First-principles data

formula  case  method  remark  E_B(Cl 2p3/2) (adsorbate-free surface E_vac = 0, calibrated to one experimental line) [eV]
a-HfO2 (6.7 OH/nm²)  Cl atom (bonded to Ga, and to Hf of the surface) of intact adsorbed GaCl3, coverage 0.84 × 10¹⁴ cm⁻²  r²SCAN ΔSCF on r²SCAN+rVV10 geometries  its lab check passed, but had no case like this; one small patch, and a learned potential made the glass; a bond of the surface opens  203.69